Calculated properties

Calculations on tetragonal Na4UO5 (I4/m) (+1.5% [001] uniaxial strain) with PET-OMat-S (machine-learned potential) yield a volume of 13.7 Å³ per atom.